Computed values

* CuMo₉NiPt (space group P4mm, tetragonal): r²SCAN mean atomic volume 14.8 Å3/atom